reaction Ru(PF3)* → Ru* + PF3* on Ru(0001) precovered with 5.9 CO per nm², 1.02 nm² cell by r2SCAN+rVV10//rev-vdW-DF2 (remark: this method puts whole depositions too far uphill; a bond is so stretched that an adsorbate may be little more than its pieces; a ligand is bound by another atom than usual) -> surface reaction energy ΔE, each adsorbate in its own cell -0.07 eV
reaction Al(EtCp)* → Al* + (EtCp)* on Al-terminated Ni2Al3(10-11) by r2SCAN+rVV10//rev-vdW-DF2 (remark: this method puts whole depositions too far uphill) -> surface reaction energy ΔE, each adsorbate in its own cell -0.74 eV
beta-Si3N4 (0001) surface bearing 6.0 NH2 and 6.0 NH per nm², etch step (*N)2TiF2 + HF(g) + H2O(g) → (*N)TiF3 + *NH + H2O(g) (HF breaking the Ti-N back bond, with H2O as the proton's relay; once the site has reacted with 1 HF; Ti in place of the reacting Si atom; the site also has a dative bond to *NH2), 1.50 nm² cell by ωB97M-V//r2SCAN+rVV10 (remark: not checked against measurements) -> reaction energy from the separated reactants to the separated products -0.85 eV, reaction energy from the separated reactants to the adsorbed products, before desorption -1.35 eV
c-[CCH(O)CH2CH2CCHCHCH2]* + O* → c-[CCH(O)CH2CH2CCHCHCH]* + OH* on Rh(100) by optB88-vdW//rev-vdW-DF2 (remark: not checked against measurements) -> surface reaction energy ΔE, each adsorbate in its own cell -0.32 eV
elementary step *SiCl3I → *SiCl3 + *I on the Ni/Si-terminated (010) facet of NiSi in the cell setting with b < a < c by r2SCAN+rVV10//rev-vdW-DF2 (remark: not checked against measurements) -> surface reaction energy ΔE, each adsorbate in its own cell -1.63 eV
HCl* → Cl* + H* step on Si-terminated Mo3Si(110) carrying a preadsorbed chlorine density of 8.9 per nm², 1.35 nm² cell by optB88-vdW//rev-vdW-DF2 (remark: not checked against measurements; the layer rearranges into a higher form than its reference, and a lower one may exist) -> surface reaction energy ΔE, each adsorbate in its own cell 0.25 eV
adsorbed CH3CH(CH3)NC(CH2)NC(CH3)CH3 → adsorbed CH3CH(CH3)NC(CH2)NC(CH2)CH3 + adsorbed H on η2-CuAl(001) with Al/Cu termination, lattice axes labelled so that b < c < a by RPBE//rev-vdW-DF2 (remark: not checked against measurements) -> surface reaction energy ΔE, each adsorbate in its own cell -0.32 eV
scission of surface-bound CCHCHCC into surface-bound CCHCHC and a carbon adatom on the Al/Ru termination of RuAl(110) by RPBE//rev-vdW-DF2 (remark: not checked against measurements) -> surface reaction energy ΔE, each adsorbate in its own cell -0.17 eV
reaction Cu(acac)2* + H* → Cu(acac)* + Hacac* on Al-terminated θ-CuAl2(001), Hacac: acetylacetone (enol), acac: acetylacetonate by r2SCAN+rVV10//rev-vdW-DF2 (remark: this method puts whole depositions too far uphill; the surface itself rearranges) -> surface reaction energy ΔE, each adsorbate in its own cell -0.49 eV
surface reaction N2O_ads → NO_ads + N_ads on Mo(110) with 2.9 × 10¹⁴ cm⁻² of preadsorbed (CH3)3CN, 1.75 nm² cell by r2SCAN+rVV10//rev-vdW-DF2 (remark: not checked against measurements; an adsorbed state may be short-lived; it may split as it lands) -> surface reaction energy ΔE, each adsorbate in its own cell -2.82 eV
the reaction cyclo[C(CH3)CH(SiI2)CHCHCH]* → cyclo[C(CH3)CH(SiI)CHCHCH]* + I* on Sc/Si-terminated ScSi(010) (axes c < a < b) by optB88-vdW//rev-vdW-DF2 (remark: not checked against measurements; an adsorbate has partly split) -> surface reaction energy ΔE, each adsorbate in its own cell -0.11 eV
F-terminated Si(100)-(2×1) (one F per dimer atom), etch step (*Si)2(*SiF)SiF → the surface without it + SiF2(g) (SiF2 leaving, with its neighbour's F; doped with As; As in place of a subsurface Si, two bonds from the site), 1.18 nm² cell by r2SCAN+rVV10 (remark: not checked against measurements; a state is metallic, and so sensitive to the k-mesh; for the first to leave a perfect terrace; for very heavy doping, and the dopant's effect is uncertain by about 0.1 eV) -> ΔEr with products still adsorbed 3.80 eV
otherwise clean GaN(10-10), reaction H* + H* → H2(g) (recombinative desorption) at two top atoms that face each other across a trough (Ga-H and N-H), 1.32 nm² cell by rev-vdW-DF2//r2SCAN+rVV10 (remark: not checked against measurements) -> energy of reaction to the separated products 1.29 eV, energy of reaction to the adsorbed products (desorption not included) 1.18 eV, energy of desorption of the gaseous product 0.11 eV
pristine InAs(110) surface, etch step (*As)2(*AsBr)InBr → the surface without it + InBr(g) (InBr leaving; once the site has reacted with 1 Br2), 1.57 nm² cell by r2SCAN+rVV10 (remark: not checked against measurements) -> net reaction energy after product desorption 2.54 eV
surface reaction Ta(CH3O)4N(ads) + H(ads) → Ta(CH3O)3N(ads) + CH3OH(ads) on N-terminated ε-TaN(10-11) by rev-vdW-DF2 (remark: this method puts whole depositions too far uphill) -> surface reaction energy ΔE, each adsorbate in its own cell 0.62 eV
TiF4* + SiH3* → TiF3* + SiH3F* step on the (0001) surface of Ti5Si3 with mixed Si/Ti termination by r2SCAN+rVV10//rev-vdW-DF2 (remark: this method puts whole depositions too far uphill; run without spin, with rev-vdW-DF2's change with spin added; the program warned about an electronic state) -> surface reaction energy ΔE, each adsorbate in its own cell -0.23 eV
amorphous SiO2 surface with 4.1 OH nm⁻², etch step (*O)SiF3 + HF(g) + NH3(g) → *OH + NH3(g) + SiF4(g) (HF breaking the last Si-O back bond, with NH3 as the proton's relay; once the site has reacted with 1 HF), at a site where one Si atom starts bonded to F at 1.56, F at 1.57, F at 1.57, O at 1.59 Å, 1.45 nm² cell by r2SCAN+rVV10 (remark: not checked against measurements; one patch of a glass that a learned potential made; one site of one small amorphous model; the surface is metastable, as it has a lower form) -> reaction energy from the separated reactants to the separated products 0.02 eV, best-site net reaction energy including product desorption, relative to the separated reactants -0.16 eV
CH3CH2I(ads) → CH2CH2I(ads) + H(ads) on acetylacetonate-covered Ir(111) (3.1 ligands/nm²), 1.61 nm² cell, acac: acetylacetonate by optB88-vdW//rev-vdW-DF2 (remark: not checked against measurements; the layer rearranges into a higher form than its reference, and a lower one may exist; an adsorbed state may be short-lived; the layer rearranges into a lower form than its reference; the layer has a lower arrangement that the search missed; the search may have missed a lower arrangement of the layer) -> surface reaction energy ΔE, each adsorbate in its own cell 0.11 eV
reaction cyclo[CH(SiH2)CHCHCHCH]* → (Cp)* + SiH2* on Si-terminated Mo5Si3(110) by optB88-vdW//rev-vdW-DF2 (remark: not checked against measurements) -> surface reaction energy ΔE, each adsorbate in its own cell 0.51 eV
adsorbed Ni(C2H5)Cl + adsorbed H → adsorbed NiCl + adsorbed C2H6 on Al-terminated NiAl(100) by RPBE//rev-vdW-DF2 (remark: this method puts whole depositions too far uphill) -> surface reaction energy ΔE, each adsorbate in its own cell 0.01 eV
a-Si2N2O slab carrying 1.7 NH2, 3.4 OH and 3.4 NH per nm² of surface, etch step (*N)(*O)2SiF + H2O(g) → (*N)(*O)SiF(OH) + *OH (H2O breaking the Si-O back bond), at the Si that starts bonded to F at 1.59, O at 1.62, O at 1.62 and N at 1.70 Å, whose 1.62 Å bond breaks, 1.18 nm² cell by HSE06-D3(BJ)//r2SCAN+rVV10 (remark: not checked against measurements; its edge-sharing tetrahedra may be unusually reactive; one patch of a glass that a learned potential made; one site of one small amorphous model; the surface is metastable, as it has a lower form) -> energy of reaction (infinitely separated reactants to product) -0.12 eV
elementary step Al(CH3)3* → Al(CH3)2* + CH3* on Al3Sc(111) (Al/Sc termination) precovered with 8.6 Cl per nm², 1.16 nm² cell by optB88-vdW//rev-vdW-DF2 (remark: this method puts whole depositions too far uphill; the layer rearranges into a higher form than its reference, and a lower one may exist) -> surface reaction energy ΔE, each adsorbate in its own cell -0.46 eV
hydroxylated monoclinic HfO2(-111), with 2.3 terminal OH and 2.3 bridging OH per nm², reaction O-H* + ZnMe2 → O-ZnMe* + CH4 (first ligand exchange), 1.31 nm² cell by HSE06-D3(BJ)//r2SCAN+rVV10 (remark: not checked against measurements; the reference surface relaxed to a lower form) -> reaction energy from separated reactants to separated products -1.49 eV, reaction energy from isolated reactants to adsorbed products (before desorption) -1.69 eV, volatile by-product desorption energy 0.20 eV
reaction Co(tmeda)Cl2* → Co(tmeda)Cl* + Cl* on Si-terminated CoSi2(111), tmeda: tetramethylethylenediamine by RPBE//rev-vdW-DF2 (remark: this method puts whole depositions too far uphill) -> surface reaction energy ΔE, each adsorbate in its own cell -0.42 eV